First-principles data

Crystal & System & Functional & Remark & Specific resistance for spin-up electrons [fΩ m²] & Spin-down specific resistance [fΩ m²] \\
\hline
Mn substituted for Ti at the (113) twin boundary in TiSi2 (C54 structure) & 2.79 solute atoms per nm², with a the shortest axis and c the longest & LDA + Landauer transport & the same calculation in r2SCAN missed its lab check on pure metals' clean boundaries; what a magnetic solute adds depends strongly on the functional; the functionals differ on the solute's moment; may not be converged; its magnetic state is unsure & 4.25 & 4.25 \\
Co_Al at the Σ5(210)[001] STGB in RuAl (CsCl structure) & 2.51 solute atoms per nm² & r²SCAN + Landauer transport & this method missed its lab check on pure metals' clean boundaries; the functionals differ widely on the added resistance; what a magnetic solute adds depends strongly on the functional; the functionals differ on the solute's moment; may not be converged & 4.06 & 4.14 \\
cobalt occupying nickel sites at a Σ7 (321)/[-111] symmetrical tilt boundary in NiAl with the CsCl structure & 1.09 solute atoms per nm² & r²SCAN + Landauer transport & this method missed its lab check on pure metals' clean boundaries; what a magnetic solute adds depends strongly on the functional; the functionals differ on the solute's moment; may not be converged & 1.48 & 1.83 \\
[1-210]-tilt symmetric grain boundary on (30-31) in hcp-Ti & - & LDA + Landauer transport & the same calculation in r2SCAN missed its lab check; its magnetic state is unsure & 4.82 & 4.82 \\